Computed values

1. (001)-oriented LaCoGe surface in P4/nmm, No. 129: GGA-PBEsol surface energy σ 0.46 J m-2
2. (112)-oriented TaZn2Ga surface in I4/mmm, No. 139: r²SCAN workfunction 4.18 eV
3. Zn2PBr in Pna21, No. 33: HSE ΔEf -0.58 eV per atom
4. Nb2B3 in Cmcm, No. 63: r²SCAN crystal density 7.19 g/cm³, energy above the convex hull of competing phases -7 meV atom⁻¹, cohesive energy per atom 7.11 eV per atom, total DOS at the Fermi energy 0.27 per eV per atom
5. Mg2UN3 in C2/m, No. 12: r²SCAN K0 148 GPa
6. VS2 (vanadium(IV) sulfide) in R-3m, No. 166: r2SCAN+rVV10 average volume per atom 23.4 A^3/atom
7. Ni26Pt6Ge30BSb in Pm, No. 6: r²SCAN average volume per atom 13.9 A^3/atom
8. Cs2Nb7O18 in P-3m1, No. 164: r²SCAN (remark: the magnetic order is undecided) maximum atomic magnetic moment μ_max 0.08 μ_B, saturation magnetization 0.01 T, absolute spin polarisation at the Fermi level 25 %
9. WSi2P4 in R3m: r²SCAN net magnetization 0.00 Bohr magnetons per atom
10. (111)-oriented cubic strontium difluoride surface: r²SCAN surface energy σ 0.44 J m-2; vs experiment: surface energy 0.356 J/m² (single crystal, (111) face, cleavage)
11. TiSi17N24 in Pm: r²SCAN G 120 GPa, Young's modulus 309 GPa
12. Cu5Ga5O10N2 in P2/m, No. 10: r2SCAN+U+rVV10 crystal density 5.29 g/cm³
13. CsSnTe2 in C2/m, No. 12: r2SCAN+rVV10 (remark: with most of the surface rearranged) area-weighted mean surface energy from the Wulff construction 0.21 J m-2, percentage area of the main crystallographic form in the equilibrium habit 42 %, flatness of the crystal's equilibrium form 1.07, elongation of the equilibrium crystal habit 1.17, Wadell sphericity of the Wulff polyhedron 0.90, formation energy E_f of 5 nm NPs -0.629 eV per atom
14. Ni2AlTaO6 in R3: r2SCAN+U ΔEf -2.44 eV per atom
15. CsYZnTe3 in Cmcm, No. 63: r2SCAN+rVV10 crystal density 5.21 g/cm³, energy above the convex hull of competing phases -20 meV atom⁻¹, cohesive energy per atom 3.70 eV per atom; vs experiment: density 5.229 g/cm³ (orthorhombic, 153 K, X-ray density)
16. MgNb2O4 in Pnnm, No. 58: HSE calculated bandgap energy 2.17 eV
17. KY2Th6Al14Te2 in P-6m2, No. 187: r²SCAN crystal density 5.89 g/cm³, cohesive energy per atom 4.64 eV per atom, total DOS at the Fermi energy 0.37 per eV per atom
18. (01-14)-oriented Y2Zr4C3N3 surface in P-3m1, No. 164: r²SCAN r²SCAN ΔE_ads(H) -0.45 eV
19. SrCdB8O14 in Pm, No. 6: r²SCAN crystal density 4.29 g/cm³, energy above the convex hull of competing phases 22 meV atom⁻¹, cohesive energy per atom 6.44 eV per atom
20. La2Pd3O9 in I23, No. 197: HSE calculated smallest direct gap 2.92 eV
21. Nd3Cu2Hf(PO4)(SO4)3(TeO3)4 in P1, No. 1: r2SCAN+U G 31 GPa, Young's modulus 78 GPa
22. (100)-oriented Ag2HgSI2 surface in Cmc21, No. 36: r2SCAN+rVV10 surface energy σ 0.23 J m-2
23. KHf2Ta3N6 in P-6m2: r²SCAN average volume per atom 11.9 A^3/atom
24. Cs8K4SiTe3F10 in I4/mmm, No. 139: HSE net magnetization 0.00 Bohr magnetons per atom